Computed values

## BaLaAgS3 (P21/m)
DFT (PBEsol) results
hole mass (harmonic mean over directions): 0.691 m_e
shear modulus (Hill average): 31.46 GPa
Young's modulus (Hill average): 81.03 GPa
Poisson's ratio (Hill average): 0.288
longitudinal speed of sound in a polycrystal: 4.394 km/s

## NbPtGe (P-6m2, #187), V_{Nb}^× center, supercell size: 36 atoms
DFT (r2SCAN) results
density of states within about 0.4 eV of the Fermi level: 0.537 states/eV per atom

## ZnPbSi (F-43m, #216)
DFT (PBEsol) results
volume: 23 Å³/atom

## Zn2Mo3O8 (P63mc, #186), substitutional vanadium impurity at the Zn site (4-fold site), substituted fraction x = 1/4
PBEsol+SOC results
remark: doubtful: the moment doesn't fit the electron count, so bands are partly filled on this k-mesh
net spin moment of the cell: 1.751 μB
largest spin moment on one atom: 1.504 μB
largest orbital moment on one atom, in size: 0.035 μB

## Sr2AgGa4Ge3 (C222, #21)
BEEF-vdW results
density of states within about 0.4 eV of the Fermi level: 0.315 states/eV per atom

## TiMn2Pt3 (Cmmm, #65), (010) surface plane, 17.7-Å-thick slab
DFT (PBEsol) results
remark: not the ground state
net magnetic moment: 1.2 μB/atom

## Fe2Co3Ga (P-3m1, #164), (10-10) surface plane, 6.9-Å-thick slab
DFT-LDA results
remark: doubtful: it includes the strain energy of another functional's geometry
surface energy: 3.2 J/m2

## Ca3PdIn3Sn2 (P-62m, #189), (10-10) surface plane, 6.5-Å-thick slab
r2SCAN+D3(BJ)-ATM results
density of states within about 0.2 eV of the Fermi level: 0.787 states/eV per atom